First-principles data

1. Bi2Ta3NbGe4Sb2 (I4mm): PET-OMat-S (machine-learned potential) bulk modulus 121 GPa